DFT results

crystal	space group	method	result
Sc$_6$IrPd$_5$	Cmmm, #65	r2SCAN	bare intraband plasma frequency ħω_p 5.61 eV; minimum Drude plasma frequency over polarization directions 5.44 eV; lowest plasmon energy ħω_pl 10.93 eV; −ε′/ε″ (633 nm) 0.70; percentage of solar radiation absorbed by an opaque slab 38 %; fraction of daylight transmitted by a 10-nm-thick film 54 %
L12 YbTl$_3$	-	r2SCAN	bare intraband plasma frequency ħω_p 6.99 eV; lowest plasmon energy ħω_pl 10.48 eV; −ε′/ε″ (633 nm) 2.4; percentage of solar radiation absorbed by an opaque slab 16 %; fraction of daylight transmitted by a 10-nm-thick film 31 %; avg. Im ε$_{inter}$ for λ from 800 to 2500 nm 62
HfPdPt2	P4/mmm	r2SCAN	bare intraband plasma frequency ħω_p 2.49 eV; lowest plasmon energy ħω_pl 22.60 eV; interband absorption onset energy 0.66 eV; percentage of solar radiation absorbed by an opaque slab 45 %; fraction of daylight transmitted by a 10-nm-thick film 10 %; width of the hyperbolic region 0.00 eV
ScNiB$_4$	Pbam, #55	r2SCAN	bare intraband plasma frequency ħω_p 3.35 eV; minimum Drude plasma frequency over polarization directions 2.38 eV; lowest plasmon energy ħω_pl 22.09 eV; percentage of solar radiation absorbed by an opaque slab 50 %; fraction of daylight transmitted by a 10-nm-thick film 34 %; width of the hyperbolic region 0.00 eV